crystal	space group	method	remark	result
Mg$_8$Te$_7$O	P3m1, trigonal	PBEsol	-	shear modulus (VRH average) 12.13 GPa; Young's modulus (Voigt–Reuss–Hill average) 33.06 GPa; maximum zone-centre vibrational frequency of the computational cell 433.2 cm-1; energy relative to the composition-weighted average of MgTe and MgO in their P63mc forms 85.61 meV/atom; Poisson's ratio (Voigt–Reuss–Hill average) 0.362; longitudinal wave speed c$_L$ in a polycrystal 3.792 km/s
Ca$_5$As$_8$	C2/m, monoclinic	PET-OMAD-S+D3(BJ) (machine-learned potential)	-	shear modulus (VRH average) 35.60 GPa; Young's modulus (Voigt–Reuss–Hill average) 87.54 GPa; maximum zone-centre vibrational frequency of the computational cell 273.3 cm-1; Poisson's ratio (Voigt–Reuss–Hill average) 0.230; longitudinal wave speed c$_L$ in a polycrystal 4.820 km/s; polycrystalline transverse sound velocity 2.856 km/s
AlMo$_2$TaB$_8$	P6/mmm, hexagonal	PET-OMAD-S (machine-learned potential)	-	shear modulus (VRH average) 148.6 GPa; Young's modulus (Voigt–Reuss–Hill average) 367.3 GPa; elastic stiffness constant C$_{11}$ 536.5 GPa; elastic stiffness constant C$_{12}$ 48.50 GPa; elastic stiffness constant C$_{13}$ 123.5 GPa; elastic stiffness constant C$_{33}$ 425.1 GPa
Zn$_3$HgSSe$_3$	Cm, monoclinic	Stillinger-Weber (force field)	-	shear modulus (VRH average) 28.01 GPa; Young's modulus (Voigt–Reuss–Hill average) 74.02 GPa; Poisson's ratio (Voigt–Reuss–Hill average) 0.322; longitudinal wave speed c$_L$ in a polycrystal 4.239 km/s; polycrystalline transverse sound velocity 2.174 km/s; elastic-constant Debye temperature T$_D$ 253.8 K
AgIn2AsS2	I-4m2	PBEsol	-	shear modulus (VRH average) 18.49 GPa; Young's modulus (Voigt–Reuss–Hill average) 50.28 GPa; elastic stiffness constant C$_{11}$ 95.39 GPa; elastic stiffness constant C$_{12}$ 35.53 GPa; elastic stiffness constant C$_{13}$ 51.23 GPa; elastic stiffness constant C$_{33}$ 71.90 GPa
AlZn$_3$	Cmmm, orthorhombic	PET-MAD-S 1.6 (machine-learned potential)	-	shear modulus (VRH average) 22.58 GPa; Young's modulus (Voigt–Reuss–Hill average) 61.43 GPa; Poisson's ratio (Voigt–Reuss–Hill average) 0.360; longitudinal wave speed c$_L$ in a polycrystal 4.063 km/s; polycrystalline transverse sound velocity 1.898 km/s; elastic-constant Debye temperature T$_D$ 259.2 K
AuHf	P4/nmm, tetragonal	PET-OMAD-S (machine-learned potential)	-	shear modulus (VRH average) 65.03 GPa; Young's modulus (Voigt–Reuss–Hill average) 169.5 GPa; elastic stiffness constant C$_{11}$ 195.2 GPa; elastic stiffness constant C$_{12}$ 133.3 GPa; elastic stiffness constant C$_{13}$ 107.0 GPa; elastic stiffness constant C$_{33}$ 207.2 GPa
In$_2$HgCu$_2$SeS$_4$	Cm, monoclinic	PET-OMAD-S (machine-learned potential)	-	shear modulus (VRH average) 20.59 GPa; Young's modulus (Voigt–Reuss–Hill average) 55.93 GPa; maximum zone-centre vibrational frequency of the computational cell 321.7 cm-1; energy relative to the composition-weighted average of Cu$_2$HgIn$_2$S$_5$ and Cu$_2$HgIn$_2$Se$_5$ in their Cm forms 4.270 meV/atom; Poisson's ratio (Voigt–Reuss–Hill average) 0.358; longitudinal wave speed c$_L$ in a polycrystal 4.045 km/s
Mg$_2$NaKAs$_2$	P4mm, tetragonal	PBEsol	-	shear modulus (VRH average) 16.45 GPa; Young's modulus (Voigt–Reuss–Hill average) 41.88 GPa; elastic stiffness constant C$_{11}$ 73.39 GPa; elastic stiffness constant C$_{12}$ 7.93 GPa; elastic stiffness constant C$_{13}$ 18.98 GPa
Ba2SrCaS4	P2/m	PET-OMAD-S (machine-learned potential)	-	shear modulus (VRH average) 29.53 GPa; Young's modulus (Voigt–Reuss–Hill average) 73.56 GPa; Poisson's ratio (Voigt–Reuss–Hill average) 0.245; longitudinal wave speed c$_L$ in a polycrystal 4.722 km/s; polycrystalline transverse sound velocity 2.743 km/s; elastic-constant Debye temperature T$_D$ 298.2 K
BiAgCuKCl$_6$	R3, rhombohedral	PBEsol	-	shear modulus (VRH average) 3.98 GPa; Young's modulus (Voigt–Reuss–Hill average) 10.87 GPa; maximum zone-centre vibrational frequency of the computational cell 266.0 cm-1; Poisson's ratio (Voigt–Reuss–Hill average) 0.366; longitudinal wave speed c$_L$ in a polycrystal 2.274 km/s; polycrystalline transverse sound velocity 1.046 km/s
ZrAg$_2$F$_6$	P-31m, trigonal	HSE06	doubtful: the cell is unstable against strain in DFT	shear modulus (VRH average) 8.01 GPa; Young's modulus (Voigt–Reuss–Hill average) 22.79 GPa; elastic stiffness constant C$_{11}$ 56.92 GPa; elastic stiffness constant C$_{12}$ 41.30 GPa; elastic stiffness constant C$_{13}$ 45.39 GPa; elastic stiffness constant C$_{33}$ 63.23 GPa